Computed values

When the (010) facet of NiPtSi₂ in Pmc2₁ (thickness t = 17.6 Å) is calculated with rVV10 (remark: doubtful: it includes the strain energy of another functional's geometry), the E_surf is 2.08 J/m2.